DFT results

A neutral vacant nickel site (Va(Ni)) (next to 8 Al, 1 Co and 5 Ni) in Ru2CoNi3Al6 (space group P4mm, No. 99) (48-atom cell, from the pure elements) was studied in DFT-PBEsol, where its E_f equals 1.5 eV.